Cs2PtBi2 (Cmcm) by r2SCAN+rVV10 → density 7.35 g/cm³, energy above competing phases -22 meV/atom, cohesive energy 3.04 eV/atom
cubic Hf4Rh7Ga6 (Im-3m) by r²SCAN → density 11.47 g/cm³, energy above competing phases 91 meV/atom, cohesive energy 5.53 eV/atom, states at Fermi level 0.81 per eV per atom
ThNiSn (Pnma) by r²SCAN → density 10.35 g/cm³, energy above competing phases 145 meV/atom, cohesive energy 5.21 eV/atom, states at Fermi level 0.36 per eV per atom
tetragonal Ti6Fe2Zn (I4/mmm) by r2SCAN+rVV10 → density 5.87 g/cm³, energy above competing phases 39 meV/atom, cohesive energy 4.69 eV/atom, states at Fermi level 0.76 per eV per atom
monoclinic Mn4FeSb5 (C2/c) by r²SCAN → density 6.98 g/cm³, energy above competing phases 35 meV/atom, cohesive energy 3.18 eV/atom, states at Fermi level 0.42 per eV per atom
cubic HfNiBi (F-43m) by r²SCAN → density 12.35 g/cm³, cohesive energy 4.67 eV/atom, states at Fermi level 0.56 per eV per atom
tetragonal BaAl2Si4 (I4/mmm) by r²SCAN → density 3.09 g/cm³, cohesive energy 4.17 eV/atom, states at Fermi level 0.18 per eV per atom
zircon-type ScAsO4 (I41/amd) by PBE → density 4.27 g/cm³, energy above competing phases -130 meV/atom, cohesive energy 5.49 eV/atom
hexagonal WO3 (P6mm) by r²SCAN → density 6.34 g/cm³, energy above competing phases 19 meV/atom, cohesive energy 6.42 eV/atom [observed: WO3 (P21/c): density = 7.16 g/cm³, cohesive energy = 2439.8 kJ/mol (standard enthalpy of atomisation at 298 K)]
cubic Sc3TlB (Pm-3m) by r²SCAN → density 5.69 g/cm³, energy above competing phases 70 meV/atom, cohesive energy 4.51 eV/atom, states at Fermi level 0.78 per eV per atom
trigonal Li2CeI6 (P-31m) by r2SCAN+rVV10 → density 4.70 g/cm³, energy above competing phases 16 meV/atom, cohesive energy 3.14 eV/atom
tetragonal LiIn3As2Se2 (P-4m2) by r²SCAN → density 5.00 g/cm³, energy above competing phases 7 meV/atom, cohesive energy 3.16 eV/atom